Simulation summary

Within DFT-r2SCAN, a neutral vacancy on the zinc sublattice in tetragonal Hf2Fe2Zn (space group #127) (30-atom cell, from the pure elements) is found to have a defect formation enthalpy ΔHf of 2.57 eV.
A neutral W vacancy (site 2 of 3) in W3VS5Se3 (space group P3m1) (36-atom cell, from the pure elements) was studied in SevenNet-l3i5 (machine-learned potential) (remark: doubtful: it includes the strain energy of another functional's geometry), where its defect formation enthalpy ΔHf equals 4.68 eV.
A neutral Mo-on-Ni antisite (site 3 of 3) in MoNi7 (space group P-6m2) (24-atom cell, Mo-rich) was studied in DFT-r2SCAN, where its defect formation enthalpy ΔHf equals 0.40 eV.
Within DFT-HSE06, a neutral vacancy on the indium sublattice (site 4 of 7) in monoclinic In7As3Sb4 (space group #8) (42-atom cell, from the pure elements) (remark: doubtful: it includes the strain energy of another functional's geometry) is found to have a defect formation enthalpy ΔHf of 2.82 eV.
A neutral vacancy on the indium sublattice (site 4 of 4) in monoclinic CaCu4In8 (space group #12) (26-atom cell, from the pure elements) was studied in DFT-PBEsol, where its defect formation enthalpy ΔHf equals -0.07 eV.
A neutral Rh-on-Ni antisite in HfIrRhNi (space group Pmmm) (32-atom cell, from the pure elements) was studied in MACE-MPA-0 (machine-learned potential), where its defect formation enthalpy ΔHf equals -0.19 eV.
Within DFT-r2SCAN, a neutral O vacancy (2-fold site) in Sr3Ta2O8 (space group R-3m) (52-atom cell, from the pure elements) is found to have a defect formation enthalpy ΔHf of 5.77 eV.
Within DFT-r2SCAN, neutral chlorine on the bromine site in tetragonal Cs2BrClF2 (space group #107) (30-atom cell, from the pure elements) is found to have a defect formation enthalpy ΔHf of 0.12 eV.
Within SG4, a neutral vacancy on the gallium sublattice (next to 2 N) in monoclinic Ga2NAs (space group #8) (32-atom cell, from the pure elements) (remark: doubtful: it includes the strain energy of another functional's geometry) is found to have a defect formation enthalpy ΔHf of 1.32 eV.
A neutral Ga-on-In antisite (site 5 of 5) in In5Ga3Te2Se6 (space group P3m1) (48-atom cell, from the pure elements) was studied in PET-OMat-S+D3(BJ) (machine-learned potential), where its defect formation enthalpy ΔHf equals -0.06 eV.
Within r2SCAN+D4, a neutral vacancy on the copper sublattice (next to 10 Cu and 2 Si) in hexagonal pentacopper silicide (space group #189) (36-atom cell, Si-rich) is found to have a defect formation enthalpy ΔHf of 0.91 eV.
Neutral oxygen in an interstitial position in tetragonal ordered Cd0.5Zn0.5Te (space group #115) (32-atom cell, from the pure elements) was studied in MACE-MPA-0 (machine-learned potential), where its defect formation enthalpy ΔHf equals -0.36 eV.
A neutral vacancy on the bismuth sublattice in cubic Zr4Bi3 (space group #220) (28-atom cell, Zr-rich) was studied in DFT-HSE06 (remark: doubtful: it includes the strain energy of another functional's geometry), where its defect formation enthalpy ΔHf equals 0.98 eV.
A neutral Nb-on-Si antisite in Nb5Fe4Si4 (space group I4/m) (26-atom cell, from the pure elements) was studied in mBEEF (remark: doubtful: it includes the strain energy of another functional's geometry), where its defect formation enthalpy ΔHf equals 3.96 eV.
Within optB88-vdW, neutral tellurium on the tin site (next to 5 Se and 1 Te) in triclinic Sn3Ge3Se5Te (space group #1) (36-atom cell, from the pure elements) (remark: doubtful: it includes the strain energy of another functional's geometry) is found to have a defect formation enthalpy ΔHf of 1.63 eV.
A neutral boron self-interstitial in tetragonal BaRh2B2 (space group #139) (25-atom cell, from the pure elements) was studied in DFT-r2SCAN, where its defect formation enthalpy ΔHf equals 1.08 eV.
Within MACE-MPA-0 (machine-learned potential), a neutral vacancy on the tin sublattice in orthorhombic ordered Sn0.125Ge0.125Si0.75 (space group #25) (32-atom cell, from the pure elements) is found to have a defect formation enthalpy ΔHf of 1.78 eV.
Within DFT-HSE06, a neutral vacancy on the indium sublattice (site 6 of 6) in triclinic In6P3As2Sb (space group #1) (36-atom cell, from the pure elements) (remark: doubtful: it includes the strain energy of another functional's geometry) is found to have a defect formation enthalpy ΔHf of 3.24 eV.
Within r2SCAN+SOC, neutral germanium on the rhodium site in tetragonal LaRh2GaGe (space group #107) (25-atom cell, from the pure elements) (remark: doubtful: it includes the strain energy of another functional's geometry) is found to have a defect formation enthalpy ΔHf of 1.91 eV.
Within DFT-PBEsol, a neutral vacancy on the boron sublattice in a sheet of B2S2O9 (52-atom cell, from the pure elements) is found to have a defect formation enthalpy ΔHf of 10.47 eV.
Within DFT-HSE06, a neutral Na-on-Ga antisite in NaIn2GaI4 (space group P2/m) (32-atom cell, from the pure elements) (remark: doubtful: it includes the strain energy of another functional's geometry) is found to have a defect formation enthalpy ΔHf of -2.06 eV.
A neutral Si vacancy (site 3 of 5) in GeSi11 (space group C222) (24-atom cell, Ge-rich) was studied in DFT-r2SCAN, where its defect formation enthalpy ΔHf equals 3.70 eV.
Within DFT-r2SCAN, a neutral vacancy on the sulfur sublattice (site 3 of 3) in trigonal ordered W0.75Mo0.25S0.75Se1.25 (space group #156) (36-atom cell, from the pure elements) (remark: doubtful: it includes the strain energy of another functional's geometry) is found to have a defect formation enthalpy ΔHf of 3.56 eV.
Within DFT-HSE06, a neutral vacancy on the tungsten sublattice (site 2 of 2) in trigonal ordered TaWS1.5Se2.5 (space group #156) (48-atom cell, from the pure elements) (remark: doubtful: it includes the strain energy of another functional's geometry) is found to have a defect formation enthalpy ΔHf of 5.86 eV.